First-principles data

Sr3GeO in Imma
functional: PBEsol
bulk modulus: 50 GPa

OsRh4 in C2/m
functional: SevenNet-0 (machine-learned potential)
bulk modulus: 262 GPa

W3Se4STe in P1
functional: PET-OMat-S+D3(BJ) (machine-learned potential)
bulk modulus: 55 GPa

HfZr5FeAs2 in Amm2
functional: r2SCAN
bulk modulus: 128 GPa

Ba2CdAsP in Ima2
functional: PET-OMat-S (machine-learned potential)
bulk modulus: 37 GPa

RhPt2Ge4 in C2/m
functional: SevenNet-0 (machine-learned potential)
bulk modulus: 114 GPa

Cs3InBr4 in I4/mmm
functional: r2SCAN
bulk modulus: 14 GPa

Zr2GaC in R-3m
functional: PET-MAD-S 1.6 (machine-learned potential)
bulk modulus: 127 GPa

Ba6Au2Al in Fmmm
functional: PET-OMAD-S (machine-learned potential)
bulk modulus: 17 GPa

In3Al2PAs4 in Imm2
functional: PBEsol
bulk modulus: 64 GPa

Ba3SrCa2 in P4/mmm
functional: PET-OMat-S (machine-learned potential)
bulk modulus: 10 GPa

CaRuO3 in P6_322
functional: HSEsol
bulk modulus: 127 GPa